crystal	symmetry	system	theory	result
Ni1 Sc5	P-1	-	GGA-PBEsol	volume 21 Å³/atom
SrGaAlSe4	P4/nbm	(101) surface, 9.6 Å film	HSE12	electron affinity 3.3 eV
Ge2 Si3 Sn1	Cm	-	vdW-DF2	hole mass (harmonic mean over directions) 0.113 m_e
Cr1 N1	I4/mmm	-	vdW-DF-cx	computed gap between filled and empty levels 0.000 eV
Al1 Mn1 Si1	P4/nmm	-	PBEsol+DMFT	largest lasting moment of a d shell in the paramagnet 1.426 μB; largest instantaneous moment of a d shell 2.264 μB; mass enhancement of the quasiparticles 3.130
B4 Cr1(001) surface	Pnnm	7.1-Å-thick slab	BEEF-vdW	work function 5.0 eV
Ag1 Cl6 Cs2 In1	I4/mmm	-	r2SCAN meta-GGA	computed widest gap near the Fermi level 1.603 eV; computed gap between filled and empty levels 1.603 eV
Au2 Cu2 Sb1 Sn1	I4mm	-	r2SCAN meta-GGA	formation energy 0.0 eV/atom
Ba2La4Sb3O2	I4/mmm	(101) surface, 9.7 Å film	GGA-PBEsol	surface energy 0.8 J/m2
S3 Se1 Sn4 Te4	P3m1	Bi-on-Sn substitution (site 1 of 4), sublattice concentration 1/12	HSE06+D3(BJ)	density of states within about 0.4 eV of the Fermi level 0.193 states/eV per atom
Al2 La2 Se1	-	(11-20) slab, film thickness ~9 Å, plane indexed on the ordered lattice, Lu replacing the outermost La atoms	r2SCAN meta-GGA	work function 4.0 eV
Al1 Ga2 Ru3	-	(010) slab, thickness ≈ 13 Å, indexed as {110} in the underlying cubic cell, In substituted for the outermost Ga	HISS	computed band gap 0.0 eV